DFT results

We ran r2SCAN+rVV10 on the ligand transfer F* + SnCl2 → Cl* + SnFCl, which hands Cl to a top Si atom (originally bonded to 3 O and 1 F) on crystalline SiO2 in the α-cristobalite form, (101) face, with 4.9 F atoms/nm² (surface unit cell of 1.63 nm²) and found that its TS Bader partial charge on the reacting Si atom is 3.30 e, its TS Bader partial charge on the reacting F atom is -0.79 e, its TS Bader partial charge on the reacting Sn atom is 1.34 e and its TS Bader partial charge on the reacting Cl atom is -0.73 e.